Simulation summary

We ran SevenNet-l3i5 (machine-learned potential) on MgZnSi2O6 (R3) and found that its formation energy from the elements is -2.41 eV per atom.

When orthorhombic Hg5S2Se2Te (Imm2, orthorhombic) (using the Cd5S2Se2Te cell parameters) is calculated with DFT (PBEsol), the average nearest-neighbor distance ⟨d_NN⟩ is 2.585 Å and the ⟨d⟩ from the Hg site to its 4 NNs is 2.630 Å.

When cubic Al4MgCoO8 (F-43m, cubic) is calculated with PET-OMat-S (machine-learned potential), the lowest Γ-point phonon frequency excluding acoustic modes (imaginary reported as negative) is 209.8 cm^-1.

We ran DFT (PBE) on tetragonal Mn2YGe2C (P4/mmm, tetragonal) (AFM, alternating (110) planes) and found that its calculated bandgap energy is 0.00 eV.